Simulation summary

[r²SCAN] BaMn2Al9 (space group P6/mmm): quadrupole coupling size (Mn) = 24.4 MHz, highest NQR line (Mn) = 7.31 MHz
[r2SCAN+rVV10] C13H11ClN2O2 (space group P21, monoclinic): mean Bader charge (C) = 0.11 e, mean Bader charge (H) = 0.06 e, mean Bader charge (O) = -0.48 e, mean Bader charge (N) = -0.44 e, mean Bader charge (Cl) = -0.27 e
[r2SCAN shifted to the HSE06 gap] BiRbO3 (space group R-3, rhombohedral): calculated onset above band gap = 0.35 eV, onset of direct absorption at 10 per μm = 3.24 eV, direct absorption at 589 nm = 0.00 per μm, efficiency of an ideal solar cell 0.5 μm thick by direct absorption = 6.3 %
[r2SCAN+rVV10] TlRb2I3 (space group C2/m, monoclinic): energy above hull = 12 meV/atom, cohesive energy = 2.77 eV/atom, density = 4.51 g/cm³, formation energy with spin-orbit coupling = -1.331 eV/atom
[r²SCAN] CrSi2-type niobium digermanide: volume = 16.2 Å³ per atom
[r2SCAN+rVV10] ZrNaCsSe3 (space group Cmcm, orthorhombic): distance to the next valence band = 0.08 eV
[r²SCAN] Ga2Cu3Ba (space group Cmcm, orthorhombic): quadrupole coupling size (Ga) = 14.6 MHz, highest NQR line (Ga) = 8.22 MHz
[r2SCAN+rVV10] Y4SnSbTe2 (space group P2/m): colour CIELAB (L*) = 66, colour CIELAB (a*) = -1, colour CIELAB (b*) = 2, colour CIELAB (C*) = 3
[r²SCAN] Ni4Pt5 (space group I4/mmm): permittivity at 633 nm (ε1) = -19, permittivity at 633 nm (ε2) = 26
[r²SCAN] AgPtB (space group R-3m, rhombohedral): mean Bader basin volume (Pt) = 17.7 Å³, mean Bader basin volume (Ag) = 18.1 Å³, mean Bader basin volume (B) = 5.7 Å³
[r2SCAN+rVV10] RhPtBi4 (space group P21/c): states at the Fermi level per eV per atom of its element (Rh 4d) = 0.45, states at the Fermi level per eV per atom of its element (Pt 5d) = 0.17, states at the Fermi level per eV per atom of its element (Bi 6s) = 0.030, states at the Fermi level per eV per atom of its element (Bi 6p) = 0.73
[r²SCAN] CoIrTe6 (space group R-3) (remark: elastically unstable): elastic constant (C11) = 122 GPa, elastic constant (C12) = 48.8 GPa, elastic constant (C13) = 50.0 GPa, elastic constant (C33) = 118 GPa, elastic constant (C44) = -1.8 GPa, elastic constant (C14) = 19.3 GPa
[r2SCAN+rVV10] Au2ZnF8 (space group C2/m, monoclinic): hole mass (at 3° from c) = 1.3 m_e, hole mass (at 3° from the normal to the bc plane) = 16 m_e, hole mass (along b) = 18 m_e
[r²SCAN] ZrTiPt2Sn2 (space group Pm): mean Bader charge (Zr) = 1.75 e, mean Bader charge (Ti) = 1.55 e, mean Bader charge (Pt) = -1.91 e, mean Bader charge (Sn) = 0.26 e
[r2SCAN+rVV10] Tl3CsTe2 (space group Immm, orthorhombic): mean Bader charge (Cs) = 0.75 e, mean Bader charge (Tl) = 0.33 e, mean Bader charge (Te) = -0.87 e
[r²SCAN] SmNiGe2 (space group Cmcm): reflectance (450 nm) = 48 %, reflectance (550 nm) = 46 %, reflectance (633 nm) = 49 %, reflectance (650 nm) = 50 %